{"formula": "amorphous In-Ga oxide (In:Ga = 1:2)", "case": "O atom (bonded to 2 In and 2 Ga; 2.80 Å from the defect) at an O vacancy holding one H (charge +1; as H on metal; the missing O was bonded to 2 Ga; nearest metals Ga at 1.8 Å, Ga at 2.0 Å, Ga at 2.7 Å, In at 3.3 Å and In at 3.6 Å)", "xc": "DFT-r2SCAN", "remark": "not checked against measurements; a learned potential made the glass; without the cell's charged background, about 0.2 eV higher per unit of positive charge; with the core hole its sign may differ", "O 1s binding energy shift without final-state effects, relative to the O average in the defect-free film [eV]": 0.91, "initial-state ΔBE(O 1s) vs. the same atom without the defect [eV]": 0.27}
{"formula": "Al(acac)(CH3)2 → Al(acac)(CH3) + CH3, all adsorbed on Cu(111)", "case": "acac: acetylacetonate", "xc": "rev-vdW-DF2", "remark": "this method puts whole depositions too far uphill", "reaction energy for separately adsorbed reactants and products [eV]": -0.16}
{"formula": "perovskite-type BaZrO3 co-doped on the Ba sublattice with 1 Bi and 1 Li per 8 formula units", "case": "lowest arrangement found, stress-free, space group P4mm, pseudocubic axes a ≤ b ≤ c, single domain at 0 K and fixed strain", "xc": "DFT (LDA)", "remark": "the same calculation in r2SCAN+rVV10 missed its lab check; the cell is polar, so this may be a frozen ferroelectric's response", "Tr(ε_static)/3": 35.6, "a-axis static dielectric constant": 37.3, "static dielectric tensor component ε_bb": 37.3, "c-axis static dielectric constant": 32.2}
{"formula": "wurtzite aluminum nitride", "sg": "P63mc, no. 186", "case": "Ni dopant on an Al site, charge -1, spin 1, about Cs symmetry, nucleus: Al with 4 N at 1.83 to 1.91 Å, 3.13 Å from the atom with the most spin, mean of 2 alike", "xc": "PBEsol on HSE06 geometries", "remark": "the isotropic part lacks core polarization", "a_iso(²⁷Al) [MHz]": -2.13, "b(²⁷Al) = (A_∥ − A_iso)/2 [MHz]": 0.64}
{"formula": "theta-alumina", "sg": "C2/m, no. 12", "case": "vacancy-Ga pair (v_O–Ga_Al), charge +1, spin 1/2, on the Al site with 4 O at a mean 1.77 Å and the O site with 3 Al at a mean 1.83 Å, about Cs symmetry, nucleus: O with 3 Al at 1.75 to 1.89 Å, 3.12 Å from the atom with the most spin, mean of 2 alike", "xc": "r²SCAN on HSE06 geometries", "remark": "this charge is never the stable one", "¹⁷O quadrupolar coupling constant C_Q [MHz]": 2.55, "Voronoi spin population of the atom [electrons]": 0.025}
{"formula": "4H-silicon carbide", "case": "H-vacancy pair (H_i–v_C), on the hexagonal site of C, net spin 0 μB at charge +3 and 1 μB at charge +2, in a metastable form at charge +3", "xc": "DFT-r2SCAN", "remark": "one charge is never the lowest (negative U); one vibration describes it poorly; such values missed their lab check", "Huang–Rhys S of the final charge state +3 after a vertical transition at the geometry of charge state +2": 9.7, "energy of the effective phonon mode at charge +3, 1D configuration coordinate for the +3/+2 transition [meV]": 58, "Huang–Rhys S of the final charge state +2 after a vertical transition at the geometry of charge state +3": 5.7, "energy of the effective phonon mode at charge +2, 1D configuration coordinate for the +3/+2 transition [meV]": 132}
{"formula": "reaction Ir(acac)(CO)2* → Ir(acac)(CO)* + CO* on Ir(211) precovered with 7.7 CO per nm²", "case": "1.82 nm² cell, acac: acetylacetonate", "xc": "harmonic transition-state theory on RPBE//rev-vdW-DF2", "remark": "may be too fast, as any rise to the separated fragments isn't counted", "log10(s_r) at 300 °C, with s_r the reactive sticking coefficient without blocking by the layer": -25.1}
{"formula": "amorphous In-Ga-Zn oxide (In:Ga:Zn = 2:1:3)", "case": "O atom (bonded to 2 In and 2 Zn; 3.58 Å from the defect) at an O vacancy with one H 2.2 Å away (charge -1; as H on metal; the missing O was bonded to 1 Ga and 2 Zn; the metals nearest to the vacant site are In at 1.6 Å, In at 1.8 Å, Ga at 2.5 Å, Zn at 2.6 Å and Zn at 3.2 Å)", "xc": "LAK on r²SCAN geometries", "remark": "such values missed their lab check; a learned potential made the glass; the structure isn't a minimum in HSE06; metals trap two of the electrons, and in HSE06 such forms are almost never as stable as charge +1; includes a lasting rearrangement of the glass", "¹⁷O C_Q [MHz]": 1.52}
{"formula": "stack of two MoSSe monolayers with opposing dipoles (Se-Mo-S/S-Mo-Se) in the AbA BcB arrangement", "case": "at +4% biaxial strain, sites lettered from the bottom, anions in capitals", "xc": "optB86b-vdW", "remark": "not checked against measurements", "energy of the valence band top measured from the vacuum level above [eV]": -4.714, "E_CBM w.r.t. the vacuum above the top surface [eV]": -4.464}
{"formula": "CuAu-ordered Ga0.5Al0.5As", "sg": "P-4m2, no. 115", "case": "Re dopant on an Al site, an ordered alloy", "xc": "DFT-HSE06", "nearest-neighbor Re-As distance (charge state +2) [Å]": 2.39, "magnitude of the Re displacement from its lattice site for defect charge +2 [Å]": 0.03, "nearest-neighbor Re-As distance (charge state +1) [Å]": 2.39, "magnitude of the Re displacement from its lattice site for defect charge +1 [Å]": 0.02, "nearest-neighbor Re-As distance (charge state 0) [Å]": 2.39, "magnitude of the Re displacement from its lattice site for defect charge 0 [Å]": 0.01}
{"formula": "amorphous oxide of Ga and Zn in the atomic ratio 5:1", "case": "Ga atom (bonded to 4 O; 2.88 Å from the defect) at an O vacancy with one H 2.4 Å away (charge -1; as H on metal; the missing O was bonded to 2 Ga and 1 Zn; the metals nearest to the vacant site are Ga at 1.5 Å, Zn at 1.7 Å, Ga at 2.1 Å, Ga at 2.6 Å and Ga at 2.9 Å)", "xc": "LAK on r²SCAN geometries", "remark": "such values missed their lab check; a learned potential made the glass; metals trap two of the electrons", "⁷¹Ga NMR quadrupolar coupling parameter C_Q [MHz]": 13.1}
{"formula": "MoP", "sg": "P-6m2", "case": "Y migration by the vacancy mechanism, on Mo's site, paired with a vacancy of Mo", "xc": "DFT-r2SCAN", "remark": "a structure wasn't relaxed in its final electronic state", "Bader charge on Y in the most stable configuration [e]": 1.59, "magnetic moment of Y in the lowest-energy state [μB]": 0, "defect-induced volume change upon relaxation, lowest-energy state [Å3]": 10.7, "shortest Y-P distance in the lowest-energy state [Å]": 2.60, "shortest Y-Mo distance in the lowest-energy state [Å]": 3.21}